Calculated properties

Compound & Space group & System & Method & Remark & Result & expt. \\
\hline
cubic TiTaCr$_{4}$ & F$\bar{4}$3m & - & SCAN+rVV10 & - & formation energy per atom 0.0 eV atom⁻¹ & - \\
rhombohedral Sc$_{2}$CdO$_{4}$ & R3m & - & vdW-DF-cx+U & - & directionally averaged hole effective mass (harmonic mean) 1.477 m_0 & - \\
cubic CrFeCoSi & F$\bar{4}$3m & - & optB86b-vdW & doubtful & computed energy gap 0.0 eV & - \\
tetragonal Ta$_{2}$WMo & P4/mmm & - & rMS-RPBEl & - & volume 17 A^3/atom & - \\
trigonal Ir$_{2}$In$_{3}$ & P$\bar{3}$m1 & - & DFT-PBEsol & without LO-TO splitting & highest Γ-point phonon frequency 199 cm-1 & - \\
trigonal AuCuAg & P3m1 & - & DFT-r2SCAN & - & volumetric mass density 13.03 g/cc; mean nearest-neighbour (NN) spacing 2.657 Å; lattice parameter a 4.420 Å; lattice parameter c 2.775 Å; Ag-site bond length averaged over the 11 nearest neighbours 2.834 Å & - \\
monoclinic Fe$_{3}$Pt$_{6}$MnNi$_{2}$ & C2/m & - & DFT-r2SCAN & not the ground state & DOS near E$_{F}$ (about ±0.4 eV) 0.620 states/eV per atom; spin polarization around the Fermi energy -53.63 %; G$_{VRH}$ 91.01 GPa; Young's modulus E in the Hill approximation 239.0 GPa; highest Γ-point phonon frequency of the simulation cell 243.0 cm-1; highest spin magnetic moment among all atomic sites 4.051 μ_B & - \\
monoclinic In$_{2}$GaAs$_{2}$P & Cm & - & DFT-PBEsol & - & volume 25 A^3/atom & - \\
rhombohedral BeMg$_{2}$Zn$_{2}$Te$_{5}$ & R3m & -1.2% uniaxial strain parallel to [1$\bar{1}$00] & DFT-r2SCAN & - & strain energy 0.735 meV per atom; σ (uniaxial, tension positive) -0.669 GPa & - \\
orthorhombic CuSiO$_{3}$ & Pmma & +3% [010] uniaxial strain, lateral dimensions fixed & r2SCAN+D3(BJ) & not the ground state; without LO-TO splitting & highest Γ-point phonon frequency 1085 cm-1 & - \\
orthorhombic CsRb$_{2}$KH$_{4}$ & Cmmm & - & DFT-PBEsol & without LO-TO splitting & highest Γ-point phonon frequency 731 cm-1 & - \\
ZrTi2Se6 & R-3 & +4.5% biaxial strain in the (0001) plane & optB88-vdW & - & volume 25 A^3/atom & - \\
trigonal Zr$_{3}$S$_{4}$Te$_{2}$ & P3m1 & ε$_{biax}$ = -3% in the (0001) plane, all other strains zero & HSE12s & - & computed energy gap 0.0 eV & - \\
tetragonal AlGa$_{2}$PAs$_{2}$ & I$\bar{4}$m2 & - & r2SCAN+D4 & doubtful & conduction-band effective mass 0.33 m_0 & - \\
tetragonal BaNi$_{2}$Si$_{2}$N & I4/mmm & - & vdW-DF3-opt2 & - & lowest zone-centre optic mode frequency (negative when imaginary) 134.8 cm-1 & - \\
CsBiS2 & R3m & - & DFT-HSE06 & - & computed energy gap 1.8 eV & CsBiS2 (β, CsSbS2 type, P21/c): band gap 1.43 eV \\
trigonal BaIrRhO$_{6}$ & P312 & +1% [0001] uniaxial strain, lateral dimensions fixed & DFT-PBEsol & - & lowest zone-centre optic mode frequency (negative when imaginary) 81.23 cm-1 & - \\
TiO2 & Fd-3m & - & PBEsol+U & - & computed energy gap 3.6 eV & TiO2 (phase not stated): band gap 3.05 eV (above 800 K) \\
trigonal CaHg$_{2}$Sb$_{2}$ & P$\bar{3}$m1 & - & DFT (LDA) & - & volume 27 A^3/atom & - \\
hexagonal V$_{4}$B$_{2}$SnGe & P$\bar{6}$m2 & - & HSEsol & - & computed energy gap 0.0 eV & - \\
RbLi2SbBr6 & R-3 & +1.6% biaxial strain in the (0001) plane & DFT-HSE06 & - & computed energy gap 3.7 eV & - \\
trigonal YTlGeI$_{6}$ & P312 & - & DFT-HSE06 & - & volume 45 A^3/atom & - \\
cubic Ba$_{2}$ScFeO$_{6}$ & Fm$\bar{3}$m & - & DFT-HSE06 & not the ground state & computed energy gap 1.8 eV & - \\
tetragonal Pb$_{3}$Sn$_{2}$SeTe$_{4}$ & I4mm & +2.4% uniaxial strain parallel to [100] & DFT (LDA) & - & strain energy 2.397 meV per atom; σ (uniaxial, tension positive) 1.027 GPa & - \\